Calculated properties

According to PBEsol ΔSCF on r²SCAN+rVV10 geometries, a Si atom (in a molecule with no bond to the surface; bonded to 4 O) of intact adsorbed Si(OEt)4 on β-Si3N4(0001) with 6.0 NH2 and 6.0 NH per nm² (coverage 0.67 per nm²) (remark: its lab check passed, but had no case like this) has a Si 2p3/2 core ionization energy (relative to the vacuum level of the surface with no adsorbate, calibrated using one experimental peak) of 106.72 eV and a Si 2p3/2 binding energy shift relative to the substrate peak of 2.17 eV.

At the PBEsol ΔSCF on r²SCAN+rVV10 geometries level, a surface Si atom (bonded to F and 2 Si, and to O of the adsorbate; 1.4 Å below the adsorbate-free surface's top heavy atom) beside reacted CO2 (inserted into a surface Si-Si bond) on Si(100)-(2×1) with the dangling bond of every dimer atom saturated by one F (coverage 0.85 per nm²) (remark: other products may be lower) shows a Si 2p3/2 core ionization energy (relative to the vacuum level of the surface with no adsorbate, calibrated using one experimental peak) of 107.47 eV and a Si 2p3/2 binding energy shift relative to the substrate peak of 1.84 eV.